First-principles data

formula	space group	case	method	remark	result
Pt5NiSi6	C2/m	-	DFT (PBEsol)	-	density of states within about 0.4 eV of the Fermi level 0.359 states/eV per atom
Ca4As2HBr	R-3m	R-3m order with 20% unlike pairs	DFT (PBEsol)	-	density of states within about 0.4 eV of the Fermi level 0.630 states/eV per atom
Co3 Fe1 Ni6 Ru4	Pm	-	DFT (r2SCAN)	-	density of states within about 0.4 eV of the Fermi level 1.169 states/eV per atom; spin polarisation near the Fermi level -30.69 %; largest spin moment on one atom 3.071 μB
Co4 Cu8 Fe1	C2/m	under 8 GPa pressure	DFT (r2SCAN)	doubtful: the average over energy may be far from the value at the Fermi level itself, and can even change the other way	density of states within about 0.4 eV of the Fermi level 0.517 states/eV per atom
Al5 Co3	Cmmm	-	DFT (PBEsol)	-	density of states within about 0.4 eV of the Fermi level 0.512 states/eV per atom
La1 O4 Y2	Cmcm	(001) biaxial strain, ε = -0.75%	DFT (PBEsol)	doubtful: the average over energy may be far from the value at the Fermi level itself, and can even change the other way	density of states within about 0.4 eV of the Fermi level 0.229 states/eV per atom
Bi10 La6 Nb1 Zr1	P-31m	-	DFT (r2SCAN)	-	density of states within about 0.4 eV of the Fermi level 0.442 states/eV per atom
Ag1 Ga3 La2 Pd3 Pt1	Cm	(001) biaxial strain, ε = -3%	hybrid DFT (HSE06)	-	density of states within about 0.4 eV of the Fermi level 0.359 states/eV per atom
Ge1 Mg2 Si1 Sr2	P21/m	-	DFT (PBEsol)	-	density of states within about 0.4 eV of the Fermi level 0.175 states/eV per atom
Ag1 Cu12 Ge2 Ni1	Imm2	(001)-plane biaxial strain: -3.6%, cell clamped out of plane	DFT (PBEsol)	-	density of states within about 0.4 eV of the Fermi level 0.319 states/eV per atom; energy relative to the unstrained cell 40.01 meV/atom; mean in-plane stress, positive in tension -15.78 GPa
As1 B2 Ga2 In2 Sb5	Pmm2	under 3 GPa pressure	DFT (LDA)	-	density of states within about 0.4 eV of the Fermi level 0.055 states/eV per atom
S3 Se1 Ti1 W1	P3m1	-	r²SCAN+D3(BJ)	-	density of states within about 0.4 eV of the Fermi level 0.257 states/eV per atom; shear modulus (Hill average) 31.42 GPa; Young's modulus (Hill average) 78.84 GPa; elastic constant C11 195.5 GPa; elastic constant C12 55.68 GPa; elastic constant C13 9.75 GPa